Calculated properties

r2SCAN ΔSCF on HSE06 geometries predicts that a Hf atom (bonded to 7 O at 1.97 to 2.82 Å and 1 Cl at 3.03 Å; bonded to the added Cl; 2.0 Å into the amorphous HfO2 from the interface) at a Ge dangling bond (backed by three Ge) with added Cl (charge 0; 0.2 Å into the amorphous HfO2 from the interface) in a stack of Ge(001) with an overlayer of HfO2 (remark: atoms' shifts narrowly missed their lab check; one small model of the interface; includes a wider rearrangement of the stack; the frozen core made Hf's shifts 21% too large in test molecules) has a Hf 4f binding energy shift with respect to the same atom without the defect of 0.12 eV. LAK ΔSCF on r2SCAN geometries gives a Hf atom (bonded to 6 O at 2.05 to 2.40 Å and 1 N at 2.09 Å; 2.1 Å from the defect's centre; 2.8 Å into the orthorhombic Hf0.5Zr0.5O2 from the electrode's outer plane that the polarization points towards) at an O vacancy (1.5 Å outside the electrode's outer plane that the polarization points towards) in a stack of orthorhombic Hf0.5Zr0.5O2 between TiN(111) electrodes with 5.6 more O per nm² (remark: atoms' shifts narrowly missed their lab check; one small model of the interface; the oxide has a head-to-head domain wall; includes a wider rearrangement of the stack; atoms move off their sites; without the defect, a final state screened by an electron from the metal, up to 1 eV under the poorly screened one; a final state screened by an electron from the metal, up to 1 eV under the poorly screened one; the frozen core made Hf's shifts 21% too large in test molecules) a Hf 4f binding energy shift with respect to the same atom without the defect of -0.52 eV. r2SCAN ΔSCF gives a nearest-neighbor La_Hf–F_O pair in hafnon (HfSiO4) (charge 0, atom: Hf with 7 O at 2.06 to 2.34 Å and 1 F at 2.43 Å, 2.4 Å from the defect) (remark: such values missed their lab check, which had only other elements; the frozen core may make Hf's shifts 10 to 20% too large) a change in hafnium 4f binding energy from its perfect-crystal value of 0.32 eV, an initial-state contribution to the Hf 4f core-level shift relative to the perfect crystal of 0.29 eV and a final-state relaxation contribution to the Hf 4f BE shift from the perfect-lattice value of 0.03 eV. r2SCAN ΔSCF on HSE06 geometries predicts that a Hf atom (bonded to 2 F at 1.92 to 2.14 Å and 4 O at 1.95 to 2.25 Å; bonded to the added F; 0.9 Å into the orthorhombic Hf0.5Zr0.5O2 from the interface) at an O vacancy with added 2 F (charge 0; at the interface) in a stack of orthorhombic Hf0.5Zr0.5O2(100) on amorphous SiO2 (remark: atoms' shifts narrowly missed their lab check; one small model of the interface; the alloy is an ordered stand-in; the frozen core made Hf's shifts 21% too large in test molecules) has a Hf 4f XPS shift relative to the mean line of pristine orthorhombic Hf0.5Zr0.5O2 of -0.15 eV. HSE06 ΔSCF on r2SCAN geometries gives a nearest-neighbor S_O–La_Hf pair in monoclinic HfO2 (space group P2_1/c, monoclinic) (charge -1, on the O site with 3 Hf at 2.04 to 2.14 Å, atom: Hf with 6 O at 2.06 to 2.23 Å and 1 S at 2.42 Å, 2.4 Å from the defect) (remark: such values missed their lab check, which had only other elements; the frozen core may make Hf's shifts 10 to 20% too large) a change in hafnium 4f binding energy from its perfect-crystal value of -0.48 eV. r2SCAN ΔSCF predicts that a nearest-neighbor Hf_La–Hf_La pair in A-type La2O3 (charge +2, on the O site with 4 La at 2.37 to 2.45 Å, atom: Hf with 6 O at 2.07 to 2.22 Å, part of the defect) (remark: such values missed their lab check, which had only other elements; the frozen core may make Hf's shifts 10 to 20% too large) has a Hf 4f core-level binding energy shift relative to substitutional Hf on the La site in charge state +1 of 0.09 eV, an initial-state Hf 4f binding-energy shift with respect to the Hf_La defect with charge +1 of 0.07 eV and a final-state component of the Hf 4f CLS (vs. Hf_La with q = +1) of 0.02 eV. HSE06 ΔSCF gives a Hf atom (bonded to 6 O at 2.04 to 2.20 Å; 2.4 Å from the defect's centre; 1.3 Å into the amorphous HfO2 from the interface) at an O vacancy (charge 0; 0.7 Å into the amorphous In3GaZn2O8 from the interface) in a stack of amorphous HfO2 on amorphous In3GaZn2O8 (remark: atoms' shifts narrowly missed their lab check; one small model of the interface; the frozen core made Hf's shifts 21% too large in test molecules) a Hf 4f binding energy shift with respect to the same atom without the defect of -0.08 eV. PBEsol ΔSCF on HSE06 geometries gives a Hf atom (bonded to 7 O at 1.99 to 2.38 Å; 1.9 Å from the defect's centre; 5.1 Å into the amorphous HfO2 from the SiO2/HfO2 interface nearest the channel's lower face) at an O vacancy (charge +2; 4.8 Å into the amorphous HfO2 from the SiO2/HfO2 interface nearest the channel's upper face) in a stack of HfO2/SiO2 bilayer on (110) silicon (remark: atoms' shifts narrowly missed their lab check; one small model of the interface; includes a wider rearrangement of the stack; a final state kept from drawing electrons into an empty level; the frozen core made Hf's shifts 21% too large in test molecules) a Hf 4f binding energy shift relative to the average inside the defect-free amorphous HfO2 of 0.51 eV, an initial-state component of the Hf 4f binding-energy shift, referenced to the average peak position inside the pristine a-HfO2 of 0.67 eV and a Hf 4f final-state shift, referenced to the mean peak position in the interior of the pristine amorphous HfO2 of -0.16 eV. PBEsol ΔSCF on HSE06 geometries predicts that a Hf atom (bonded to 7 O at 2.04 to 2.36 Å; 3.1 Å from the defect's centre; 3.0 Å into the amorphous HfO2 from the interface) at an O vacancy with added 2 H (charge 0; at the interface) in a stack of Si(001) with an overlayer of HfO2 (remark: atoms' shifts narrowly missed their lab check; one small model of the interface; the frozen core made Hf's shifts 21% too large in test molecules) has a Hf 4f binding energy shift relative to the average inside the defect-free amorphous HfO2 of -0.14 eV, an initial-state component of the Hf 4f binding-energy shift, referenced to the average peak position inside the pristine a-HfO2 of -0.03 eV and a Hf 4f final-state shift, referenced to the mean peak position in the interior of the pristine amorphous HfO2 of -0.11 eV. HSE06 ΔSCF on HSE06+D3(BJ) geometries predicts that a Hf atom (bonded to 5 O at 1.92 to 2.19 Å; 2.5 Å from the defect's centre; 6.7 Å into the amorphous HfO2 from the interface) at an O vacancy (charge +2; 5.2 Å into the amorphous HfO2 from the interface) in a stack of a-HfO2-coated WS2 monolayer (remark: atoms' shifts narrowly missed their lab check; one small model of the interface; includes a wider rearrangement of the stack; the frozen core made Hf's shifts 21% too large in test molecules) has a Hf 4f binding energy shift with respect to the same atom without the defect of 0.71 eV. r2SCAN ΔSCF gives Ga on Al's site next to Hf on Al's site in alpha-Al2O3 (space group R-3c) (charge +1, atom: Hf with 6 O at 1.98 to 2.11 Å, part of the defect) (remark: such values missed their lab check, which had only other elements; the frozen core may make Hf's shifts 10 to 20% too large) a Hf 4f core-level binding energy shift relative to substitutional Hf on the Al site in charge state +1 of -0.04 eV, an initial-state Hf 4f binding-energy shift with respect to the Hf_Al defect with charge +1 of -0.03 eV and a final-state component of the Hf 4f CLS (vs. Hf_Al with q = +1) of -0.01 eV. r2SCAN ΔSCF on HSE06 geometries predicts that a Hf atom (bonded to 8 O at 2.09 to 2.75 Å; 1.8 Å from the defect's centre; 1.2 Å into the amorphous HfO2 from the interface) at an O vacancy (charge +2; 1.9 Å into the amorphous HfO2 from the interface) in a stack of amorphous InGaZnO4 with an amorphous HfO2 overlayer (remark: atoms' shifts narrowly missed their lab check; one small model of the interface; includes a wider rearrangement of the stack; atoms move off their sites; the defect has rebonded away from its first site; the frozen core made Hf's shifts 21% too large in test molecules) has a Hf 4f binding energy shift with respect to the same atom without the defect of 0.65 eV. HSE06 ΔSCF predicts that a Hf atom (bonded to 6 O at 1.94 to 2.45 Å and 1 S at 2.74 Å; bonded to the added S; 3.4 Å into the amorphous HfO2 from the interface) at an O vacancy with added S (charge +2; 2.6 Å into the amorphous HfO2 from the interface) in a stack of amorphous In2O3 with an amorphous HfO2 overlayer (remark: atoms' shifts narrowly missed their lab check; one small model of the interface; includes a wider rearrangement of the stack; the frozen core made Hf's shifts 21% too large in test molecules) has a Hf 4f binding energy shift with respect to the same atom without the defect of 0.01 eV. LAK ΔSCF on r2SCAN geometries predicts that a Hf atom (bonded to 6 O at 1.94 to 2.23 Å; 2.9 Å from the defect's centre; 3.0 Å into the monoclinic HfO2(010) from the electrode's outer plane) at H on O's site (2.0 Å into the monoclinic HfO2(010) from the electrode's outer plane) in a stack of monoclinic HfO2(010) between TiN(001) electrodes with 7.5 more O per nm² (remark: atoms' shifts narrowly missed their lab check; one small model of the interface; includes a wider rearrangement of the stack; atoms move off their sites; the frozen core made Hf's shifts 21% too large in test molecules) has a Hf 4f binding energy shift with respect to the same atom without the defect of 0.00 eV. HSE06 ΔSCF gives a Hf atom (bonded to 7 O at 2.01 to 2.71 Å; 2.7 Å from the defect's centre; 3.9 Å into the amorphous HfO2 from the interface) at interstitial H (charge +1; 1.8 Å into the amorphous HfO2 from the interface) in a stack of amorphous HfO2 on amorphous InGaZn4O7 (remark: atoms' shifts narrowly missed their lab check; one small model of the interface; the frozen core made Hf's shifts 21% too large in test molecules) a Hf 4f binding energy shift relative to the average inside the defect-free amorphous HfO2 of 0.59 eV. PBEsol ΔSCF on HSE06 geometries predicts that a Hf atom (bonded to 1 H at 2.00 Å and 6 O at 2.06 to 2.28 Å; bonded to the added H; 4.8 Å into the amorphous Hf0.5Zr0.5O2 from the SiO2/Hf0.5Zr0.5O2 interface nearest the channel's upper face) at interstitial H (charge -1; 4.4 Å into the amorphous Hf0.5Zr0.5O2 from the SiO2/Hf0.5Zr0.5O2 interface nearest the channel's lower face) in a stack of Hf0.5Zr0.5O2/SiO2 on Si(001) (remark: atoms' shifts narrowly missed their lab check; one small model of the interface; includes a wider rearrangement of the stack; without the defect, a final state kept from drawing electrons into an empty level; a final state kept from drawing electrons into an empty level; the frozen core made Hf's shifts 21% too large in test molecules; not converged with the cell's size) has a Hf 4f binding energy shift with respect to the same atom without the defect of -0.40 eV and an initial-state Hf 4f binding energy shift relative to the same atom in the defect-free structure of -0.35 eV. PBEsol ΔSCF on r2SCAN geometries predicts that a Hf atom (bonded to 6 O at 2.01 to 2.20 Å and 1 H at 2.30 Å; bonded to the added H; 3.0 Å into the orthorhombic Hf0.5Zr0.5O2 from the electrode's outer plane that the polarization points away from) at interstitial H (0.9 Å outside the electrode's outer plane that the polarization points away from) in a stack of W(001)/o-Hf0.5Zr0.5O2/W(001) heterostructure with excess O at an areal density of 6.0 nm⁻² (remark: atoms' shifts narrowly missed their lab check; one small model of the interface; the stack has a lower, rebuilt form; the frozen core made Hf's shifts 21% too large in test molecules) has a Hf 4f binding energy shift with respect to the same atom without the defect of 0.00 eV, an initial-state Hf 4f binding energy shift relative to the same atom in the defect-free structure of 0.03 eV and a screening part of the defect-induced Hf 4f core-level shift (same atom, with vs. without the defect) of -0.03 eV. PBEsol ΔSCF on r2SCAN geometries predicts that a nearest-neighbor Hf_Si–Hf_Si pair in β-Si3N4 (charge 0, atom: Hf with 5 N at 1.98 to 2.87 Å, part of the defect) (remark: such values missed their lab check, which had only other elements; the frozen core may make Hf's shifts 10 to 20% too large) has a Hf 4f core-level binding energy shift relative to substitutional Hf on the Si site in charge state 0 of -0.03 eV. r2SCAN ΔSCF on HSE06 geometries predicts that a Hf atom (bonded to 5 O at 1.97 to 2.11 Å; 6.0 Å from the defect's centre; 0.8 Å into the amorphous HfO2 from the interface) at interstitial H (charge +1; 1.9 Å into the amorphous Al2O3 from the interface) in a stack of amorphous Al2O3 with an amorphous HfO2 overlayer (remark: atoms' shifts narrowly missed their lab check; one small model of the interface; the frozen core made Hf's shifts 21% too large in test molecules) has a Hf 4f binding energy shift with respect to the same atom without the defect of 0.13 eV. r2SCAN ΔSCF gives C on O's site next to La on Hf's site in HfZrO4 (space group Pc) (polar orthorhombic phase, Hf and Zr in alternate (001) planes, charge -1, on the O site with 2 Hf at 2.12 to 2.24 Å and 2 Zr at 2.15 to 2.26 Å, atom: Hf with 6 O at 2.02 to 2.26 Å and 1 C at 2.13 Å, 2.1 Å from the defect) (remark: such values missed their lab check, which had only other elements; the frozen core may make Hf's shifts 10 to 20% too large) a change in hafnium 4f binding energy from its perfect-crystal value of -0.98 eV, an initial-state contribution to the Hf 4f core-level shift relative to the perfect crystal of -0.74 eV and a final-state relaxation contribution to the Hf 4f BE shift from the perfect-lattice value of -0.24 eV. HSE06 ΔSCF on r2SCAN geometries predicts that a nearest-neighbor Hf_Al–Ga_Al pair in AlN (charge +1, atom: Hf with 5 N at 2.02 to 2.91 Å, part of the defect) (remark: such values missed their lab check, which had only other elements; the frozen core may make Hf's shifts 10 to 20% too large) has a Hf 4f core-level binding energy shift relative to substitutional Hf on the Al site in charge state +1 of -0.07 eV. r2SCAN ΔSCF on HSE06+D3(BJ) geometries gives a Hf atom (bonded to 6 O at 2.06 to 2.29 Å and 1 Cl at 2.47 Å; bonded to the added Cl; 2.7 Å into the amorphous HfO2 from the interface) at an O dangling bond (backed by two Hf) with Cl in place of the O (charge 0; 0.9 Å into the amorphous HfO2 from the interface) in a stack of a-HfO2-coated WSe2 monolayer (remark: atoms' shifts narrowly missed their lab check; one small model of the interface; the frozen core made Hf's shifts 21% too large in test molecules) a Hf 4f binding energy shift relative to the average inside the defect-free amorphous HfO2 of 0.04 eV. PBEsol ΔSCF on HSE06 geometries predicts that a Hf atom (bonded to 8 O at 1.99 to 2.40 Å; 3.2 Å from the defect's centre; 2.9 Å into the amorphous HfO2 from the interface) at an O vacancy with added N (charge +4; spin moment 1 μB; 0.3 Å into the amorphous HfO2 from the interface) in a stack of amorphous InGa3Zn2O8 with an amorphous HfO2 overlayer (remark: atoms' shifts narrowly missed their lab check; one small model of the interface; the mean of any spin-split line; includes a wider rearrangement of the stack; atoms move off their sites; the frozen core made Hf's shifts 21% too large in test molecules) has a Hf 4f binding energy shift with respect to the same atom without the defect of 0.29 eV.